Simulation summary

DFT (PBE) gives trigonal HgS [P3221, No. 154] (cell parameters taken from HgSe) a lowest zone-centre optic mode frequency (negative when imaginary) of 31.27 cm^-1.

MACE-MPA-0 (machine-learned potential) predicts that LiYSeTe [P3m1] (remark: without LO-TO splitting) has a highest optical phonon frequency at Γ of 291 cm^-1.

optB88-vdW predicts that cubic Mg4ZrN4 [P-43m, No. 215] has a hole effective mass m_h* harmonically averaged over directions of 1.209 m0.

rev-vdW-DF2 gives trigonal TiPtS2Se2 [P-3m1, No. 164] (under biaxial strain of +1% in the (0001) plane) a volume of 20.5 A^3/atom.